DFT results

When the (010) surface of Zr3TiVN5 (space group Imm2) (6.7 Å film) is calculated with r2SCAN (remark: not the ground state), the near-Fermi-level density of states (DOS, window half-width ≈ 0.2 eV) is 0.356 states/eV per atom, the spin polarization ratio near the Fermi energy is 25.68 % and the maximum spin magnetic moment on a single atom is 1.872 Bohr magnetons. When V_Se (q = 0) (site 2 of 3) in Cd7Se5Te2 (space group I-4m2) (28-atom supercell, elemental reference states) is calculated with r2SCAN+rVV10 (remark: doubtful: it includes the strain energy of another functional's geometry), the formation energy is 3.1 eV. We ran PBEsol on Zr8NbMoGa6 (space group I-42m) and found that its K0 is 132 GPa. When Cd_Zr (q = 0) in Cd3Zr (space group Pm-3m) (Cd-rich limit, 32-atom supercell) is calculated with r2SCAN, the formation energy is 0.4 eV. When ordered Cd0.25Zn0.375Hg0.375S0.75Se0.25 (space group P1) is calculated with HSE06, the computed band-gap energy is 1.5 eV. When S substituting for Cl in Cu2Te2O5Cl2 (space group P-4) (25% S) is calculated with PBEsol+DMFT (remark: not the ground state), the long-time d-shell moment in the paramagnet (maximum over sites) is 0.842 Bohr magnetons and the max. instantaneous d moment is 0.931 Bohr magnetons. When GaIn4AlSe6 (space group Cm) is calculated with r2SCAN+D3(BJ), the hole effective mass (harmonic mean over directions) is 0.291 m_0 and the ΔH_mix relative to In5GaSe6 (Cm) and Al5GaSe6 (Cm) is -0.921 meV atom⁻¹. We ran PBEsol on GaRh2BaAs (space group I4mm) and found that its K0 is 72 GPa. When the (100) surface of Ti6CN3 (space group P21/m) (8.0 Å film) is calculated with PET-OMat-S (machine-learned potential), the surface formation energy is 2.3 J/m^2. When Mn2Ge (space group P-62m) is calculated with PBEsol, the length of lattice vector a is 6.430 angstrom, the unit cell dimension c is 3.329 angstrom, the crystal density is 7.627 g cm⁻³, the average nearest-neighbor distance ⟨dNN⟩ is 2.443 angstrom and the shortest interatomic distance is 2.366 angstrom. We ran LDA on a neutral In vacancy (site 1 of 5) in In5AlAs6 (space group C2) (36-atom cell, from the pure elements) (remark: doubtful: it includes the strain energy of another functional's geometry) and found that its formation energy is 3.6 eV. We ran SevenNet-0 (machine-learned potential) on Ta_W (q = 0) in Mo3WTaN5 (space group P3m1) (40-atom supercell, elemental reference states) and found that its formation energy is -1.5 eV. We ran MACE-MPA-0 (machine-learned potential) on In5Ge(010) (space group Cmmm) (film thickness 8.2 Å) and found that its surface formation energy is 0.3 J/m^2. We ran r2SCAN+SOC on Ir_Pt (4-fold site) in Al4PdPt3Ca2 (space group P-4m2) (substituted fraction x = 1/12) (remark: doubtful: it includes the strain energy of another functional's geometry) and found that its substitutional energy is 0.5 eV. We ran PET-OMAD-S (machine-learned potential) on Ta_Hf in Al3Pd4Hf (space group R-3m) (substituted fraction x = 1/4) and found that its substitutional energy is 1.4 eV. When AlCo2W(110) (space group P4/mmm) (film thickness 5.7 Å) is calculated with HSE06, the vacuum work function is 4.7 eV. We ran optPBE-vdW on Cl_Cu (q = 0) (4-fold site) in CuRbCl3 (space group I4/mmm) (cell size N_atoms = 30) and found that its total magnetization of the cell is 0.000 Bohr magnetons and its maximum spin magnetic moment on a single atom is 0.049 Bohr magnetons. We ran r2SCAN on Y3Sc2Al2N7 (space group R-3m) and found that its length of lattice vector a is 3.234 angstrom and its unit cell dimension c is 55.02 angstrom. When a freestanding sheet of PtSn4S10 (space group C2/m) (thickness of 2 layers) is calculated with HSE06+D3(BJ), the ionization potential (IP) is 7.0 eV. When CdAg2SiSeTe3 (space group Cm) is calculated with GW (G₀W₀@r2SCAN), the computed band-gap energy is 1.1 eV. We ran r2SCAN on CdIn5Ga2As6Sb2 (space group P1) (close pair) (remark: doubtful) and found that its pair interaction energy (negative = attractive) is 0.074 eV. We ran PBEsol on AlMoN2(11-20) (space group P3m1) (film thickness 4.5 Å) and found that its surface formation energy is 1.6 J/m^2. We ran PET-OMAD-S (machine-learned potential) on CuSn2 (space group Pnma) and found that its mean atomic volume is 21 Å³ per atom. We ran r2SCAN on InAg2Se2S(010) (space group Cc) (film thickness 12.5 Å) and found that its vacuum work function is 5.9 eV.